{"compound": "(010)-oriented LaYScAlO6 surface", "space_group": "Pc, no. 7", "method": "r²SCAN", "valence band maximum below the vacuum level [eV]": 5.8}